{"formula": "MgW₂", "sg": "Fd-3m, #227", "xc": "PET-OMAD-S (machine-learned potential)", "frequency of the lowest Γ-point optical mode (negative values denote imaginary frequencies) [cm⁻¹]": 109.3}
{"formula": "TiAl", "sg": "P-6m2", "case": "+3% biaxial strain in the (0001) plane", "xc": "DFT (PBE)", "frequency of the lowest Γ-point optical mode (negative values denote imaginary frequencies) [cm⁻¹]": 183.0}
{"formula": "MoS₂", "case": "nanosheet, uniaxial strain ε_xx = -0.5%, x ∥ shortest lattice vector", "xc": "non-SCC DFTB+LJ (tight binding)", "frequency of the lowest Γ-point optical mode (negative values denote imaginary frequencies) [cm⁻¹]": 479.4}
{"formula": "AgCu₃O₂", "sg": "R-3m, #166", "xc": "DFT (PBEsol)", "frequency of the lowest Γ-point optical mode (negative values denote imaginary frequencies) [cm⁻¹]": 80.71}
{"formula": "AuPd₂", "sg": "P-3m1, #164", "case": "using the AuAg₂ cell parameters", "xc": "PET-OMAD-S (machine-learned potential)", "frequency of the lowest Γ-point optical mode (negative values denote imaginary frequencies) [cm⁻¹]": 59.93}
{"formula": "ilmenite ZnSnO₃", "xc": "DFT (PBE)", "frequency of the lowest Γ-point optical mode (negative values denote imaginary frequencies) [cm⁻¹]": 104.5}
{"formula": "CaMn₂PAs", "sg": "P3m1, #156", "xc": "MACE-MPA-0 (machine-learned potential)", "frequency of the lowest Γ-point optical mode (negative values denote imaginary frequencies) [cm⁻¹]": 116.9}
{"formula": "SnSi₅Ge₆", "sg": "Pmm2, #25", "xc": "SevenNet-0 (machine-learned potential)", "frequency of the lowest Γ-point optical mode (negative values denote imaginary frequencies) [cm⁻¹]": 52.39}
{"formula": "B₂NAs", "sg": "P-4m2, #115", "xc": "MACE-MPA-0+D3(BJ) (machine-learned potential)", "remark": "doubtful: it relaxed to a cell whose proportions differ from the given one's by over 8%", "frequency of the lowest Γ-point optical mode (negative values denote imaginary frequencies) [cm⁻¹]": 309.9}
{"formula": "zinc-blende FeN", "case": "-1.6% strain applied along the [110] axis", "xc": "DFT (PBEsol)", "frequency of the lowest Γ-point optical mode (negative values denote imaginary frequencies) [cm⁻¹]": 648.3}
{"formula": "Ga₂AlSbAs₂", "sg": "P3m1, #156", "case": "-3% strain applied along the [11-20] axis", "xc": "DFT (PBE)", "frequency of the lowest Γ-point optical mode (negative values denote imaginary frequencies) [cm⁻¹]": 46.64}
{"formula": "CuSbS2", "sg": "P3m1", "xc": "PET-OMat-S (machine-learned potential)", "frequency of the lowest Γ-point optical mode (negative values denote imaginary frequencies) [cm⁻¹]": 21.42}